Computed values

According to rev-vdW-DF2, N2O adsorbed on Mo(110) precovered with 10.7 CO per nm² (1.12 nm² cell) (remark: an adsorbed state may be short-lived) has a nearest-neighbour N_ads–Mo_surf distance of 2.02 Å, a nearest-neighbour O_ads–Mo_surf distance of 2.05 Å, a N–N bond length in the adsorbate of 1.31 Å and a N–O bond distance in the adsorbate of 1.51 Å.